First-principles data

1. clean TiN(100), surface Ti atom (bonded to 5 N, and to C of the adsorbate; 0.1 Å below the adsorbate-free surface's top heavy atom; one of 2 alike) beside intact adsorbed CF, adsorbate coverage of 0.86 per nm²: r²SCAN+rVV10 (remark: at best metastable, as a reacted form is lower) shortest Ti–N bond 2.04 Å, Ti-N bond length (max) 2.21 Å, bond length between surface Ti and adsorbate C 2.18 Å